Calculated properties

At the WC level, RbNaH2 (P4/mmm) (remark: doubtful: it includes the strain energy of another functional's geometry) shows a heat of formation of -0.10 eV atom⁻¹.

At the DFT (PBE) level, Ru2IrNiAl4 (R-3m) shows a heat of formation of -0.78 eV atom⁻¹.